Calculated properties

[GLLB-SC] monoclinic Mg6TeS4Se (space group Cm, No. 8) (remark: doubtful): directionally averaged hole effective mass (harmonic mean) = 1.023 m₀
[HLE17] trigonal NaCu3Se2 (space group P-3m1, No. 164): directionally averaged hole effective mass (harmonic mean) = 0.829 m₀
[DFT-PBEsol] trigonal CsKAg2Te2 (space group P-3m1, No. 164): directionally averaged hole effective mass (harmonic mean) = 0.122 m₀, modulus of rigidity (Hill average) = 15.58 GPa, E_VRH = 39.20 GPa, elastic tensor component C11 = 72.65 GPa, elastic tensor component C12 = 32.53 GPa
[DFT (r2SCAN)] tetragonal AuCu2VSe4 (space group P-42m, No. 111): directionally averaged hole effective mass (harmonic mean) = 0.512 m₀
[DFT-PBEsol] CuMn2InS4 (space group I-42m): directionally averaged hole effective mass (harmonic mean) = 2.279 m₀, modulus of rigidity (Hill average) = 20.74 GPa, E_VRH = 56.43 GPa, largest single-site spin moment (m_max) = 3.832 Bohr magnetons, VRH Poisson's ratio = 0.361
[GAM] rhombohedral ScCd3AlO6 (space group R3m, No. 160): directionally averaged hole effective mass (harmonic mean) = 3.938 m₀
[LMBJ] cubic SrAgRhH6 (space group F-43m, No. 216): directionally averaged hole effective mass (harmonic mean) = 1.579 m₀
[DFT (r2SCAN)] tetragonal magnesium indium telluride (space group I4/m, No. 87): directionally averaged hole effective mass (harmonic mean) = 0.564 m₀
[AM05] tetragonal Sr4SbBiO (space group I4mm, No. 107): directionally averaged hole effective mass (harmonic mean) = 0.227 m₀
[r²SCAN+D3(BJ)-ATM] rhombohedral BiSb3S2Te4 (space group R3m, No. 160): directionally averaged hole effective mass (harmonic mean) = 0.222 m₀
[WC] cubic LiTaRuSn (space group F-43m, No. 216): directionally averaged hole effective mass (harmonic mean) = 0.624 m₀
[rev-vdW-DF2] SnBiO2Br (space group I4mm): directionally averaged hole effective mass (harmonic mean) = 1.204 m₀, modulus of rigidity (Hill average) = 25.32 GPa, E_VRH = 63.16 GPa, elastic tensor component C11 = 104.5 GPa, elastic tensor component C12 = 66.94 GPa
[r²SCAN+D3(BJ)] rhombohedral Sc2In2AlN5 (space group R3m, No. 160): directionally averaged hole effective mass (harmonic mean) = 0.573 m₀
[DFT-PBEsol] monoclinic Ba4AsSe2I (space group P2/m, No. 10) (remark: doubtful: the gap is so narrow that the bands may be inverted): directionally averaged hole effective mass (harmonic mean) = 0.379 m₀
[SCAN] cubic LiRbHgTe (space group F-43m, No. 216): directionally averaged hole effective mass (harmonic mean) = 0.609 m₀
[vdW-DF2] tetragonal LiZn2AlSe4 (space group I-42m, No. 121): directionally averaged hole effective mass (harmonic mean) = 0.445 m₀